Calculated properties

Crystal, Space group, Theory, Result
Pt6CuSb, #123, DFT-r2SCAN, ε_2^inter(0.5 eV) 42; ε_2^inter(0.75 eV) 40; ε_2^inter(1 eV) 48; ε_2^inter(1.25 eV) 51; ε_2^inter(1.5 eV) 48; ε_2^inter(2 eV) 36
Eu2Os3B5, #5, DFT-r2SCAN, Eu 5d PDOS at E_F (states/eV/Eu atom) 0.37; Eu 4f PDOS at E_F (states/eV/Eu atom) 1.40; Os 5d PDOS at E_F (states/eV/Os atom) 0.43; B 2p PDOS at E_F (states/eV/B atom) 0.12
Rb2CuClF3, Aea2, DFT-r2SCAN, "hole effective mass along [100] 3.8 m₀; b-axis hole mass m_h,b 3.9 m₀"
SrMnN2, P21/c, DFT-r2SCAN, elastic stiffness C46 -3.6 GPa
C10H10BCl2F4Mo, #59, DFT-HSE06, "computed smallest direct band-gap energy E_g,dir 2.73 eV"
La2ZnSnSe5, Cmc21, DFT-HSE06, "computed smallest direct band-gap energy E_g,dir 1.30 eV; computed E_gap with SO coupling 0.92 eV; computed E_g^dir (with SOC) 1.29 eV"
LaScAu2Ga2, P-3m1, DFT-r2SCAN, real part ε_1 of the complex permittivity for 633 nm light 1.6; ε″(633 nm) 16
B20 AuBe, -, DFT-r2SCAN, ε_2^inter(0.5 eV) 22; ε_2^inter(0.75 eV) 17; ε_2^inter(1 eV) 40; ε_2^inter(1.25 eV) 75; ε_2^inter(1.5 eV) 35; ε_2^inter(2 eV) 16
Rb2ZrS4, Pbca, r2SCAN+rVV10, effective mass of electrons along the crystallographic b axis 5.3 m₀; electron effective mass along the a axis 5.6 m₀; effective mass of electrons along the crystallographic c axis 18 m₀
Ga2SbS4, #126, DFT-r2SCAN, average Bader volume per Ga atom 12.1 Å^3; average Bader volume per Sb atom 26.7 Å^3; average Bader volume per S atom 28.7 Å^3
ScNi5As, #123, DFT-r2SCAN, minimum Ni–As interatomic distance 2.32 Å; Ni–Ni nearest-neighbor distance 2.61 Å; minimum Sc–Ni interatomic distance 2.61 Å
ScPd3In2, #164, DFT-r2SCAN, computed bandgap energy 0.00 eV